{"compound": "bare monoclinic HfO2(-111)", "system": "reaction TiCl3* → TiCl2* + Cl* (further dissociation; following TiCl4 → TiCl3* + Cl*; the grafted Ti is bonded to two O of the surface), 1.31 nm² cell", "method": "r2SCAN+rVV10", "transition-state interatomic distance of the Ti–Cl bond broken in the reaction [angstrom]": 2.52, "lower bound on the imaginary mode frequency at the first-order saddle point [cm⁻¹]": 27}